Computed values

| Compound | System | Functional | Remark | Result |
|---|---|---|---|---|
| α-cristobalite SiO2(101) with a single-silanol density of 4.9 nm⁻² | reaction O-SiHMe2* + H2O → O-SiMe2(OH)* + H2 (co-reactant's ligand exchange; following O-H* + SiH2Me2 → O-SiHMe2* + H2; the grafted Si is bonded to one O of the surface), computational cell spanning 1.63 nm^2 | transition-state theory on HSE06-D3(BJ)//r2SCAN+rVV10 with a CCSD(T) cluster correction | r2SCAN+rVV10 missed its lab check on barriers | log10 of the barrier-crossing rate in s⁻¹ per vacant site from the gas phase at 100 °C and 1 Torr -14.2; log10 of the barrier-crossing rate in s⁻¹ per vacant site from the gas phase at 200 °C and 1 Torr -11.3; log10 of the barrier-crossing rate in s⁻¹ per vacant site from the gas phase at 300 °C and 1 Torr -9.3; log10 of the barrier-crossing rate in s⁻¹ per vacant site from the gas phase at 400 °C and 1 Torr -8.0; log10 of the first-order rate constant in s⁻¹ for barrier crossing from the adsorbed state at 100 °C -11.7; log10 of the first-order rate constant in s⁻¹ for barrier crossing from the adsorbed state at 200 °C -7.2 |
| bare Si(111) 2×2 surface with Si adatoms | reaction SiCl4(g) → SiCl3* + Cl* (dissociative adsorption; SiCl3 goes to the Si rest atom and Cl to the Si adatom) at an adatom and the nearest rest atom (bare Si and bare Si), computational cell spanning 1.54 nm^2 | transition-state theory on HSE06-D3(BJ)//r2SCAN+rVV10 | r2SCAN+rVV10 missed its lab check on barriers; the saddle may be that of another motion | log10 of the barrier-crossing rate in s⁻¹ per vacant site from the gas phase at 400 °C and 1 Torr 3.6; log10 of the barrier-crossing rate in s⁻¹ per vacant site from the gas phase at 600 °C and 1 Torr 3.2; log10 of the barrier-crossing rate in s⁻¹ per vacant site from the gas phase at 800 °C and 1 Torr 2.9; log10 of the barrier-crossing rate in s⁻¹ per vacant site from the gas phase at 1000 °C and 1 Torr 2.8; log10 of the first-order rate constant in s⁻¹ for barrier crossing from the adsorbed state at 400 °C 9.6; log10 of the first-order rate constant in s⁻¹ for barrier crossing from the adsorbed state at 600 °C 10.1 |